{"compound": "Na6SbO5I", "space_group": "F-43m, No. 216", "method": "r²SCAN with spin–orbit coupling", "valence spin splitting [meV]": 23, "conduction spin splitting [meV]": 0.00}
{"compound": "AgCuAl2Te4", "space_group": "I-42m, No. 121", "method": "r²SCAN+rVV10 shifted to the HSE06 gap", "refractive index at 589 nm (across c)": 3.10, "refractive index at 589 nm (along c)": 3.27}
{"compound": "KCa2NpBr8", "space_group": "P2/m", "method": "r²SCAN+rVV10", "net magnetic moment [μB/atom]": 0.00}
{"compound": "HgNpGe2O8", "space_group": "C2/m, No. 12", "method": "r²SCAN shifted to the HSE06 gap", "refractive index at 589 nm (along b)": 1.97, "refractive index at 589 nm (at 8° from c)": 1.98, "refractive index at 589 nm (nearly perpendicular to the bc plane)": 2.05}
{"compound": "ScTiGe", "space_group": "P-62m, No. 189", "method": "DFT-r2SCAN", "magnetisation [T]": 0.051, "spin polarisation at Fermi level [%]": -12}
{"compound": "CaIn8Bi6", "space_group": "R-3, No. 148", "method": "r²SCAN+rVV10", "resistivity times mean free path along worst axis [×10⁻¹⁶ Ω m²]": 41.2}
{"compound": "In2S", "space_group": "P31m", "method": "DFT-HSE06", "calculated band gap [eV]": 0.00}
{"compound": "Li2ScOsO6", "space_group": "P21/c, No. 14", "method": "DFT-r2SCAN", "net magnetic moment [μB/atom]": 0.10}
{"compound": "In3GaBi4", "space_group": "P-43m, No. 215", "method": "r²SCAN+rVV10", "electrons per atom (filled shells, Bi 6s)": 1.7, "band centre from the Fermi level (filled shells, Bi 6s) [eV]": -10.56, "electrons per atom (filled shells, Bi 6p)": 3.2, "band centre from the Fermi level (filled shells, Bi 6p) [eV]": -2.36}
{"compound": "Sc6As2Te3S", "space_group": "C2/m, No. 12", "method": "DFT-r2SCAN", "formation energy [eV/atom]": -1.57}
{"compound": "C49H26", "space_group": "P1, No. 1", "method": "r²SCAN+rVV10", "formation energy [eV/atom]": 0.23}
{"compound": "MgCoSi2O6", "space_group": "C2/c, No. 15", "method": "r²SCAN+U", "formation energy [eV/atom]": -2.76}
{"compound": "Mn2CrSbO6", "space_group": "P21/c, No. 14", "method": "r²SCAN+U", "field gradient Vzz (Mn) [×10²¹ V/m²]": -4.03, "field gradient's asymmetry (Mn)": 0.25, "quadrupole coupling size (Mn) [MHz]": 32.1, "highest NQR line (Mn) [MHz]": 9.52, "field gradient Vzz (Cr) [×10²¹ V/m²]": 1.82, "field gradient's asymmetry (Cr)": 0.43}
{"compound": "C10H6N2O4", "space_group": "C2/c, No. 15", "method": "r²SCAN+rVV10", "hole mass (at 6° from [10−1]) [m_e]": 9.0, "hole mass (along b) [m_e]": 12, "hole mass (at 23° from [101]) [m_e]": 49}
{"compound": "CsNaLiSb", "space_group": "P21/m, No. 11", "method": "r²SCAN+rVV10 shifted to the HSE06 gap", "refractive index at 589 nm (along b)": 3.01, "refractive index at 589 nm (nearly perpendicular to the ab plane)": 3.15, "refractive index at 589 nm (at 6° from a)": 3.38}
{"compound": "ZnGa5", "space_group": "P4/mmm, No. 123", "method": "DFT-r2SCAN", "colour CIELAB (L*)": 97, "colour CIELAB (a*)": 0.00, "colour CIELAB (b*)": 0.00, "colour CIELAB (C*)": 0.00}